rhombohedral CuAgF6 (No. 148) | PBEsol (remark: without LO-TO splitting) | highest zone-center phonon 532 cm-1
tetragonal CaKRbH4 (No. 107) | PET-OMAD-S (machine-learned potential) (remark: without LO-TO splitting) | highest zone-center phonon 1218 cm-1
trigonal In4Ag2Au3 (No. 156) | PET-OMAD-S (machine-learned potential) (remark: without LO-TO splitting) | highest zone-center phonon 151 cm-1
NaPbIrH6 (F-43m) | MACE-MPA-0 (machine-learned potential) (remark: without LO-TO splitting) | highest zone-center phonon 1975 cm-1
trigonal SnIn2Rh2 (No. 164) | PBEsol (remark: without LO-TO splitting) | highest zone-center phonon 200 cm-1
tetragonal NiHf2Si2 (No. 127) | PET-OMat-S (machine-learned potential) (remark: without LO-TO splitting) | highest zone-center phonon 452 cm-1
tetragonal GaZr4Si (No. 124) | PBEsol (remark: without LO-TO splitting) | highest zone-center phonon 330 cm-1
trigonal HgLiKF6 (No. 149) | vdW-DF-cx (remark: without LO-TO splitting) | highest zone-center phonon 415 cm-1
Sc2PdCu2 (P4/mbm) | PET-OMat-S (machine-learned potential) (remark: without LO-TO splitting) | highest zone-center phonon 265 cm-1
tetragonal In2GeTe (No. 122) | PET-OMat-S+D3(BJ) (machine-learned potential) (remark: without LO-TO splitting) | highest zone-center phonon 236 cm-1
rhombohedral Au6SrSi (No. 166) | MACE-MPA-0 (machine-learned potential) (remark: without LO-TO splitting) | highest zone-center phonon 324 cm-1
tetragonal AlCo2Mo (No. 123) | PET-OMat-S (machine-learned potential) (remark: without LO-TO splitting) | highest zone-center phonon 345 cm-1
cubic SnCoRuMn (No. 216) | PBEsol (remark: without LO-TO splitting) | highest zone-center phonon 227 cm-1
monoclinic La2NSeF (No. 12) | PET-MAD-S 1.6 (machine-learned potential) (remark: without LO-TO splitting) | highest zone-center phonon 499 cm-1
rhombohedral W4Nb3 (No. 166) | PET-MAD-S 1.6 (machine-learned potential) (remark: without LO-TO splitting) | highest zone-center phonon 210 cm-1
rhombohedral Fe3Ge2 (No. 166) | r2SCAN (remark: doubtful; without LO-TO splitting) | highest zone-center phonon 315 cm-1